hybrid DFT (HSE06) gives a lanthanum–nitrogen defect pair (La_Hf–N_O) in m-HfO2 (charge -1, spin 1/2, on the O site with 4 Hf at a mean 2.20 Å, about C1 symmetry, nucleus: O with 3 Hf at 2.05 to 2.15 Å, 2.79 Å from the atom with the most spin) (remark: this charge is never the stable one) a ¹⁷O A-tensor eigenvalue of smallest magnitude of -3.04 MHz, a ¹⁷O A-tensor eigenvalue of intermediate magnitude of -3.18 MHz, a principal component of A(¹⁷O) with the largest absolute value of -19.8 MHz and a core contribution to the ¹⁷O Fermi contact term of 4.42 MHz. hybrid DFT (HSE06) gives an aluminum–tungsten defect pair (Al_Hf–W_Hf) in ZrHfO4 (space group #7) (polar orthorhombic phase, Hf and Zr in alternate (001) planes, charge 0, spin 1/2, about C1 symmetry, nucleus: Zr with 7 O at 2.06 to 2.27 Å, 3.39 Å from the atom with the most spin) (remark: hardly checked against measurements for such a metal; the isotropic part is numerically unsure by about 3 MHz; the isotropic part lacks core polarization) a ⁹¹Zr Fermi contact term A_iso of -8.12 MHz.